DFT results

| compound | space group | case | method | remark | result |
|---|---|---|---|---|---|
| TiI adsorbed on the Si-terminated C54-TiSi2(111) surface precovered with 8.8 Si atoms/nm² | - | 1.36 nm² cell | rev-vdW-DF2 | this method missed its lab check on clean surfaces | formation energy (against Ti(s), HI(g) and H2(g)) -2.52 eV; change in adsorption energy from the clean surface (positive if weaker) -0.10 eV |
| antipolar Pbca phase of Hf0.5Zr0.5O2 with 9.38% of anion sites occupied by N and 4.69% of O sites left vacant for charge compensation | - | stress-free, one quasi-random Hf16Zr16O55N6 cell | r2SCAN+rVV10 | - | volume per cation site 33.51 Å³ |
| polar o-Hf0.5Zr0.5O2 with 12.5% of the cations replaced by La and 3.12% of the O sites left vacant as compensation | - | stress-free, one quasi-random Hf14Zr14La4O62 cell | HSE06 on r2SCAN+rVV10 geometries | not checked against measurements | theoretical band gap (counting any defect levels) 5.4 eV |
| gadolinium and tantalum co-doped tetragonal-phase ZrO2 (P42/nmc), at 12.5% and 12.5% of cation sites, respectively | - | stress-free, one quasi-random Zr24Gd4Ta4O64 cell | HSE06 hybrid DFT | not checked against measurements; 4f levels left out | theoretical band gap (counting any defect levels) 5.4 eV |
| reaction of adsorbed CH3OH with adsorbed O to give adsorbed CH3O and adsorbed OH on Ru(0001) pre-covered with 11.8 O atoms per nm² | - | 1.02 nm² cell | RPBE//rev-vdW-DF2 | - | activation barrier from the separately adsorbed reactants 0.66 eV; reverse activation barrier from the separately adsorbed products 0.58 eV; energy of the transition state less that on the clean surface, both relative to the gas 1.44 eV |
| gas-phase dissociative ionization e⁻ + Te(OMe)2 → Te(OMe) + OCH3⁺ (rearranged) + 2 e⁻ | - | - | ωB97M-V//ωB97X-D3(BJ) | not checked against measurements | thermochemical threshold energy at 0 K 9.46 eV |
| a-InGaZnO4 with surface OH (rearranged structure) after OH → Cl exchange at 3.4 sites/nm² | - | reaction OH(surface) + 1/2 Cl2(g) → Cl(surface) + 1/2 O2(g) + 1/2 H2(g), 1.16 nm² cell | HSE06//r2SCAN+rVV10 | not checked against measurements; a rebuilt layer, which a real surface needn't reach; one patch of a glass that a learned potential made | mean reaction energy (from zero up to this coverage) 0.94 eV |
| 1,3-dimethylimidazol-2-ylidene adsorbed on β-Si3N4(0001) with 6.0 NH2 and 6.0 NH per nm² | - | coverage 0.67 per nm², intact | RPBE-D3//r2SCAN+rVV10 | not checked against measurements | adsorption energy (negative if bound) -0.61 eV |
| gas-phase reaction RuO4 + Si(OH)(CH3)(OSiH3)2 → RuO3(OSi(CH3)(OSiH3)2)(OH) | - | second reactant: a molecular model of a silanol beside a methyl; surface modeled: a low-k organosilicate | transition-state theory with Eckart tunneling on ωB97M-V//ωB97X-D3(BJ) | not checked against measurements | log10 of the rate constant in cm³ molecule⁻¹ s⁻¹ (100 °C, high-pressure limit) -31.6; log10 of the rate constant in cm³ molecule⁻¹ s⁻¹ (200 °C, high-pressure limit) -28.2; log10 of the rate constant in cm³ molecule⁻¹ s⁻¹ (300 °C, high-pressure limit) -25.9; log10 of the rate constant in cm³ molecule⁻¹ s⁻¹ (400 °C, high-pressure limit) -24.3 |
| bare (110) face of NiAl | - | C atom (in C3NiO3; bonded to O and Ni) of reacted Ni(CO)4 (split into C3NiO3 (on Al and Ni) and CO (on Ni)), coverage 1.08 per nm² | r2SCAN ΔSCF on r2SCAN+rVV10 geometries | its lab check passed, but had no case like this; other products may be lower | core-level C 1s binding energy (from the Fermi level, calibrated to one measured line) 286.14 eV |
| the gas-phase ion-pair formation e⁻ + AlH2(OSiMe3) → AlH2⁺ + OSiMe3⁻ + e⁻ | - | - | r2SCAN-D4//ωB97X-D3(BJ) | not checked against measurements | thermochemical threshold energy at 0 K 10.02 eV |
| a free-standing (100) film of 5 cation layers cut from brookite (Pbca) TiO2 | - | indexed on a 9.2 × 5.4 × 5.1 Å cell, bare | r2SCAN on r2SCAN+rVV10 geometries | not checked against measurements | surface energy (mean of both faces) 1.2 J/m²; magnitude of the difference between its faces' vacuum levels 0.17 eV |
| gas-phase dissociation Mo(CO)3(PMe3) → Mo(CO)3 + PMe3 | - | - | B2GP-PLYP-D3(BJ)//ωB97X-D3(BJ) | not checked against measurements | bond dissociation energy at 0 K 2.00 eV |
| Zn substituting for Sc at the Σ5 (210)[001] symmetric tilt grain boundary in L12 Al3Sc | - | 2.68 solute atoms per nm² | r2SCAN meta-GGA | - | shortest Zn-Al distance 2.55 Å; shortest Zn-Sc distance 2.87 Å; expansion normal to the boundary, relative to the clean one -0.04 Å |
| gaseous GaI⁺ | - | doublet, cation of: gallium monoiodide | ωB97X-D3(BJ) | the ion may have a lower form | Ga-I distance 2.441 Å |
| IrAl | Pm-3m, no. 221 | tungsten on an aluminum site at an antiphase domain boundary lying on (110), with a shift of 1/2[1-11], after sliding sideways from the ideal structure | r2SCAN meta-GGA | not checked against measurements; the reference site may not be converged | segregation energy (on the site nearest the fault plane, negative if bound) -1.874 eV |